Simulation summary

- Pt3Ni/a-HfO2 interface: r²SCAN (remark: a learned potential made the glass) separated-electrode WF 5.161 eV, unrelaxed W_sep 1.849 J/m²
- crystalline NbRu/a-ZrO2 interface: r²SCAN (remark: a learned potential made the glass) separated-electrode WF 4.074 eV, unrelaxed W_sep 3.542 J/m²
- Ru3Co/a-HfO2 interface: r²SCAN (remark: a learned potential made the glass) separated-electrode WF 4.520 eV, unrelaxed W_sep 1.974 J/m²
- crystalline Cr/a-Al2O3 interface, with 7 O/nm² at the interface: r²SCAN (remark: a learned potential made the glass) separated-electrode WF 5.395 eV, unrelaxed W_sep 1.090 J/m²